{"formula": "ZrSi2", "sg": "Cmcm", "case": "C49 structure, axes c < a < b, in tension along [010], other stresses relaxed", "xc": "r2SCAN meta-GGA", "remark": "not checked against measurements", "nominal tensile strain at the stress maximum [%]": 20}
{"formula": "titanium substituted for aluminum at the coincidence-site-lattice (CSL) interface of NiAl(110) and Ru(0001)", "case": "area per solute 0.93 nm², surface cell ratio 8:15, relative rotation 30°, residual Ru strain -0.2% / -2.2%", "xc": "RPBE", "remark": "not checked against measurements; an idealized interface, with no sites tried inside the Ru", "energy change on moving the solute from a substitutional site in bulk NiAl to the most stable segregation site [eV]": -0.31}
{"formula": "CH3CHOH adsorbed on Ir(111) precovered with 1.9 (EtCp) per nm²", "case": "1.61 nm² cell", "xc": "optB88-vdW//rev-vdW-DF2", "remark": "the same calculation in rev-vdW-DF2 missed its lab check on clean surfaces; the clean surface's cell may differ in width", "shift in adsorption energy vs. the clean surface (positive if weaker) [eV]": 0.11}
{"formula": "bare monoclinic-phase ZrO2(-111)", "case": "reaction InMe3 → InMe2* + Me* (dissociative adsorption), 1.33 nm² surface cell", "xc": "r2SCAN+rVV10", "remark": "the saddle may be that of another motion", "change in zero-point energy from the adsorbed initial state to the transition state [eV]": -0.02, "ZPE correction to the TS energy (relative to separated reactants) [eV]": -0.02}
{"formula": "AB-type thermal ALD of Mo on Mo(110) (A = Mo(PhMe)2, B = N2H4)", "case": "doses: 10 Pa for 2 s then 100 Pa for 10 s, with 5 s purges", "xc": "a mean-field microkinetic model on rev-vdW-DF2 (worse than guessing on published processes)", "remark": "this model missed its lab check; the model has no sink for the precursor's carbon, so any that stays limits growth; saturation is unsure, as dense layers rebuild the surface; no growth of Mo, with solid MoC favoured; that may be false, as this functional puts deposition too far uphill", "net growth per cycle of molybdenum at a deposition temperature of 400 °C [atoms/nm²]": 0.058}
{"formula": "the reaction Si2H6* → SiH3SiH2* + H* on Rh(111) precovered with 2.5 Me-amd per nm²", "case": "1.57 nm² cell, Me-amd: N,N'-dimethylacetamidinate", "xc": "harmonic transition-state theory on rev-vdW-DF2", "remark": "this method missed its lab check on clean surfaces' barriers; it may split as it lands; the saddle has no imaginary mode on a rigid slab; the saddle is mainly another motion than the bond's breaking; further bonds break past the saddle", "log10(k_1/s⁻¹), forward step, T = 200 °C": 9.3, "log10(k_1/s⁻¹), forward step, T = 300 °C": 9.7, "log10(k_1/s⁻¹), forward step, T = 400 °C": 10.0}
{"formula": "Ni_i in amorphous MgSiO3", "case": "in charge state -1, E_F = (E_VBM + E_CBM)/2, averaged over the most favourable site per cell", "xc": "PBEsol on r2SCAN geometries", "remark": "not checked against measurements; a learned potential made the glass", "solution energy with bulk nickel as the reference state [eV]": 3.66, "solution energy (atomic Ni reference) [eV]": -1.80}
{"formula": "clean (110) surface of tungsten", "case": "surface W atom (bonded to 10 W, and to 2 C and Ru of the adsorbate; level with the adsorbate-free surface's top heavy atom) beside the adsorbed product of the step Ru(dmbd)(CO)3 → Ru(dmbd)(CO)2* + CO* (dmbd = 2,3-dimethylbutadiene), at a coverage of 0.88/nm²", "xc": "r2SCAN ΔSCF on r2SCAN+rVV10 geometries", "remark": "its lab check passed, but had no case like this; the product may have lower forms", "W 4f7/2 core-level binding energy relative to E_F (calibrated against one experimental peak) [eV]": 31.22, "W 4f7/2 core-level shift with respect to the substrate line [eV]": -0.17, "W 4f7/2 BE shift from the substrate line (initial-state part only) [eV]": -0.13, "W 4f7/2 XPS shift due to final-state effects, measured from the substrate's own peak [eV]": -0.04}
{"formula": "α-In2Se3-type monolayer In2Se2Te (Se-In-Se-In-Te, bottom to top)", "case": "polar form taken as the one with the 4-coordinated metal below, here a different polar stacking, AbBaC, on its own optimized lattice", "xc": "DFT-LDA", "remark": "not checked against measurements; rough, as the gap is nearly or fully closed; the gap closes away from the polar form, so it's sensitive to the k-mesh", "energy relative to the polar form [meV per 5-atom cell]": 12.98}
{"formula": "PH3 on the (001) face of Al/Cu-terminated η2-CuAl in the b < c < a setting", "xc": "detailed balance with unit sticking on RPBE//rev-vdW-DF2", "remark": "the same calculation in rev-vdW-DF2 missed its lab check on binding energies", "log10 k_des(200 °C) in s⁻¹": 13.1, "log10 k_des(300 °C) in s⁻¹": 13.4, "log10 k_des(400 °C) in s⁻¹": 13.5}
{"formula": "the transition state of the gas-phase reaction Ru(C2H5)Cp(CO)2 + SiH3OH → Ru(OSiH3)Cp(CO)2 + C2H6", "case": "singlet path, step 2 of 2; second reactant: a molecular model of a lone silanol, in its smallest model; surface modeled: silica", "xc": "ωB97X-D3(BJ)", "imaginary frequency magnitude [cm^-1]": 52, "length of the additional C-O bond between the two reactants [Å]": 1.41, "Mayer bond order (MBO) of the additional C–O bond linking the reactants": 0.71, "net Hirshfeld charge on the first reactant moiety [e]": 0.05}
{"formula": "amorphous 3:1:2 indium-gallium-zinc oxide", "case": "Zn atom (with a share of the trapped electrons; neighbours O at 2.05, 2.11, 2.11 and 2.33 Å; nearest metal Ga at 2.41 Å; 5.27 Å from the defect) at interstitial H (charge -1; as a hydroxyl; nearest metals Ga at 2.3 Å, In at 2.6 Å, In at 2.8 Å, In at 2.8 Å and Ga at 3.0 Å)", "xc": "r2SCAN meta-GGA", "remark": "a learned potential made the glass; it may ionize in a larger cell; metals trap two of the electrons, and in HSE06 such forms are almost never as stable as charge +1", "change in s-orbital occupation in the atomic sphere relative to the same atom in the defect-free structure": 0.09}